With transition-state theory on rev-vdW-DF2//r²SCAN+rVV10, we obtain for the reaction SiH2CH3* → SiH* + CH4(g) (elimination from an adsorbed fragment; the group's CH3 leaves with one of its own H atoms) at two bonded surface atoms (Si-SiH2CH3 and Si-H) on otherwise H-covered Si(110) (1.25 nm² cell) (remark: not checked against measurements) a lg(k/s⁻¹), path start → TS, at 400 °C of -5.4, a lg(k/s⁻¹), path start → TS, at 600 °C of -1.0, a lg(k/s⁻¹), path start → TS, at 800 °C of 1.7 and a lg(k/s⁻¹), path start → TS, at 1000 °C of 3.6.